DFT results

Formula	Space group	System	Theory	Result
AgSbSe2	P4/mmm	-0.75% uniaxial strain along [110]	PET-OMat-S (machine-learned potential)	energy relative to the unstrained structure 0.409 meV atom⁻¹; applied uniaxial stress (σ > 0 for tension) -0.703 GPa
InAuSb2	P-4m2	-	PBEsol+D3(BJ)	calculated E_gap 0.00 eV